Computed values

As3 Hf1 Hg1 La1 in P21/m, monoclinic
functional: PET-OMat-S (machine-learned potential)
Debye temperature ΘD from the average sound velocity: 214.9 K